crystal	symmetry	system	functional	remark	result
hexagonal MgGeN2	P63/mmc, No. 194	on the lattice of FeGeN2	r2SCAN	-	average nearest-neighbor distance 1.794 Å; mean distance d_avg of the 6 nearest atoms from the Mg site 2.048 Å
trigonal cesium lead fluoride Cs2PbF6	P-3m1, No. 164	at 3 GPa	r²SCAN+rVV10	-	calculated Eg (direct) 4.557 eV
tetragonal LaPtIn3 intermetallic	I4mm, No. 107	-	r2SCAN	-	ρλ figure of merit for c-axis transport 18.27 10⁻¹⁶ Ω m²
CrPt5	P-62m	-	PBEsol	not the ground state	transverse sound velocity vt of the polycrystalline aggregate 1.911 km s⁻¹; Debye temperature ΘD from the average sound velocity 262.2 K
rhombohedral sodium yttrium indium iodide NaYIn2I6	R3, No. 146	-	PBEsol	-	average electron effective mass 1.39 m0
orthorhombic RuPt2NiAl4 intermetallic	Cmmm, No. 65	-	MS-B86bl	-	electronic DOS in a window of about ±0.2 eV centered on the Fermi energy 0.338 states/eV per atom
rutile VO2	P42/mnm, No. 136	-	HSE06	-	highest Γ-point phonon frequency of the simulation cell 817.7 cm^-1; largest local magnetic moment (spin contribution) 0.891 μB
orthorhombic niobium tungsten tin phosphide NbWSnP	Imm2, No. 44	-	TM	-	electronic DOS in a window of about ±0.2 eV centered on the Fermi energy 0.267 states/eV per atom; ⟨vF⟩ 4.680 10⁵ m/s
Pt6GaGe	I-42m	-	vdW-DF3-opt2	-	electronic DOS in a window of about ±0.2 eV centered on the Fermi energy 0.556 states/eV per atom
monoclinic bismuth gallium oxide BiGaO3	Cm, No. 8	at 6 GPa	LDA	-	average ε∞ 5.756; n_avg (long-wavelength limit, mean over directions) 2.399
tetragonal Rh2CdAu3Zn6 intermetallic	I4mm, No. 107	-	HSE06	-	formation energy -0.34 eV/atom
cubic calcium zinc germanide CaZnGe	F-43m, No. 216	on the lattice of CaZnSn	PBEsol	doubtful	EPC constant λ 0.202; average distance an electron travels between collisions at room temperature 9.524 nm
Fe4As3PTe4	P1	-	PBEsol	-	cell volume per atom 17.1 A^3/atom
Mg2Sc2MoWO8	C2/m	at 10 GPa	r2SCAN	not the ground state	minimum optical phonon frequency ω_min at the Γ point (imaginary modes negative) -296.6 cm^-1
monoclinic MgZn3Ge2O8	Cm, No. 8	-	PBEsol	-	formation energy -1.70 eV/atom
tetragonal rubidium tantalum arsenide RbTaAs2	I-42d, No. 122	on the lattice of KTaAs2	HSE06	-	average nearest-neighbor distance 2.678 Å; mean distance d_avg of the 4 nearest atoms from the Rb site 3.439 Å